Calculated properties

When SrCa3Hf4Sb8 [R-3m] is calculated with r²SCAN, the volume is 28.5 Å³/atom.

We ran MACE-MPA-0 (machine-learned potential) on Co6 Fe3 Ni1 Pd5 [Cm] and found that its volume is 13.0 Å³/atom.

We ran PBEsol on Hf1 Ru1 Si1 [Pnma] and found that its volume is 15.5 Å³/atom.

We ran PET-MAD-S 1.6+D3(BJ) (machine-learned potential) on As1 Br1 Cd1 Hg1 [Pmma] and found that its volume is 30.2 Å³/atom.

When La2 Ni4 P3 [I-4m2] is calculated with MACE-MPA-0 (machine-learned potential), the volume is 16.5 Å³/atom.

We ran r²SCAN on RbNaHg2Br6 [R-3] and found that its volume is 37.3 Å³/atom.

When MgB2F8 [C2/m] is calculated with HSE06+D3 (remark: doubtful), the volume is 11.6 Å³/atom.

When CsTlTaCl6 [P3m1] is calculated with MS2, the volume is 29.5 Å³/atom.

When Cu2 Sr2 Zn1 [C2/m] is calculated with HISS, the volume is 25.9 Å³/atom.

We ran BEEF-vdW on Co2 Ga1 Sn3 [Fmm2] and found that its volume is 17.8 Å³/atom.

We ran TM on ordered Ba0.5Ca0.5O [P4/mmm] and found that its volume is 18.0 Å³/atom.

We ran SevenNet-l3i5 (machine-learned potential) on Ba2 O3 S3 Sn2 [Fmmm] and found that its volume is 20.3 Å³/atom.